[r²SCAN+D3(BJ)] C3H3N7S3 (No. 2) (remark: doubtful): orientationally averaged effective hole mass (harmonic average) = 4.656 m_e
[r2SCAN] Rb2AuCuTe2 (C2/m): orientationally averaged effective hole mass (harmonic average) = 0.401 m_e